With r²SCAN+rVV10, we obtain for triclinic ZnRe$_2$O$_8$·4H$_2$O (space group P$\bar{1}$, #2) a distance to the convex hull of 0.0 meV per atom, a cohesive energy per atom of 4.47 eV/atom, a crystal density of 4.21 g/cm3 and a formation energy per atom including spin-orbit coupling of -1.397 eV/atom. Experimentally, Zn(ReO4)2(H2O)4 (phase not stated) has a density of 3.75 g/cm³. With r²SCAN+U shifted to the HSE06 gap, we obtain for monoclinic Co$_2$FeF$_6$ (space group C2/m, #12) a refractive index at 589 nm for light polarized along c of 1.55, a b-axis refractive index at 589 nm of 1.58 and a real part of the refractive index for E ∥ a at 589 nm of 1.59. With DFT (r2SCAN), we obtain for tetragonal Ba$_2$PdAg$_3$In$_4$ (space group P$\bar{4}$m2, #115) an unscreened free-carrier plasma energy ħω_p of 4.50 eV, a minimum unscreened ħω_p over polarizations of 3.59 eV, a lowest bulk plasmon energy of 9.47 eV, a LSPR quality factor −ε′/ε″ (λ = 633 nm) of 1.0, a solar energy absorption of an opaque layer of 32 % and a luminous transmittance T$_{lum}$ for a 10 nm thin film of 40 %. With r²SCAN+U, we obtain for monoclinic Mn$_2$ScTaO$_6$ (space group P2$_1$/c, #14) an electron effective mass of 1.20 m₀. With hybrid DFT (HSE06), we obtain for rhombohedral Tl$_2$BaO$_2$ (space group R$\bar{3}$m, #166) a calculated band gap of 2.37 eV. Calculations on monoclinic SrPbSiS$_4$ (space group P2$_1$/m, #11) with r²SCAN shifted to the HSE06 gap+SOC yield a static refractive index n(0) of 2.48, an optical permittivity ε$_{opt}$ of 6.15, a refractive index at 589 nm of 2.65, a Δn(λ → ∞) of 0.083, a Δn at 589 nm of 0.095 and an Abbe number of 11. Calculations on orthorhombic Ba$_2$NdInS$_5$ (space group Cmc2$_1$, #36) with r²SCAN+rVV10 yield an electric field gradient V$_{zz}$ at In of 11.5 ×10²¹ V/m², a η of the EFG at In of 0.74, an absolute value of eQV_zz/h at the indium nucleus of 215 MHz and a highest-frequency In NQR line of 34.2 MHz. With DFT (r2SCAN), we obtain for tetragonal TiNbMnCo (space group P4mm, #99) a total magnetic moment per atom of 0.26 Bohr magnetons per atom. Calculations on orthorhombic ordered Ba$_{1.5}$Sr$_{1.5}$Pd$_2$ (space group Amm2, #38) with DFT (r2SCAN) yield a volume per atom of 32.4 Å^3/atom. With DFT (r2SCAN), we obtain for cubic Ra$_2$EuWO$_6$ (space group Fm$\bar{3}$m, #225) an electric field gradient V$_{zz}$ at Ra of 0.00 ×10²¹ V/m², an electric field gradient V$_{zz}$ at W of 0.04 ×10²¹ V/m², a η of the EFG at W of 0.15, an electric field gradient V$_{zz}$ at O of -0.08 ×10²¹ V/m², a η of the EFG at O of 0.02 and an absolute value of eQV_zz/h at the oxygen nucleus of 0.050 MHz. Calculations on cubic Np$_3$PuO$_8$ (space group Pm$\bar{3}$m, #221) with DFT (r2SCAN) yield an electron effective mass of 4.20 m₀. With DFT (r2SCAN), we obtain for tetragonal Mn$_2$RhIr$_9$ (space group P4/mmm, #123) a Mn 3d PDOS per atom integrated over occupied states of 5.6, an occupied Mn 3d band center relative to the Fermi level of -2.97 eV, a Rh 4d PDOS per atom integrated over occupied states of 8.1, an occupied Rh 4d band center relative to the Fermi level of -3.70 eV, an Ir 5d PDOS per atom integrated over occupied states of 7.9 and an occupied Ir 5d band center relative to the Fermi level of -3.67 eV. Calculations on monoclinic Pb$_2$AuNpO$_8$ (space group C2/m, #12) with DFT (r2SCAN) yield a Np 6d PDOS per atom integrated over occupied states of 1.6, an occupied Np 6d band center relative to the Fermi level of -4.43 eV, a Np 5f PDOS per atom integrated over occupied states of 3.7, an occupied Np 5f band center relative to the Fermi level of -2.23 eV, an O 2p PDOS per atom integrated over occupied states of 4.7 and an occupied O 2p band center relative to the Fermi level of -3.45 eV. With DFT (r2SCAN), we obtain for monoclinic Ca$_2$Au$_7$Zn$_2$ (space group C2/m, #12) a L* of 88, an a* value of -4, a CIELAB yellow-blue coordinate b* of 11 and a chroma (C*$_{ab}$) of 12. Calculations on C12H23PSe (space group P-1) with r²SCAN+rVV10 yield a formation energy from the elements of -0.16 eV/atom. With DFT (r2SCAN), we obtain for trigonal Tl$_3$Ca$_2$HgF$_9$ (space group P$\bar{3}$m1, #164) a Bader volume averaged over Tl sites of 29.8 Å3, a Bader volume averaged over Ca sites of 11.1 Å3, a Bader volume averaged over Hg sites of 17.1 Å3 and a Bader volume averaged over F sites of 15.5 Å3.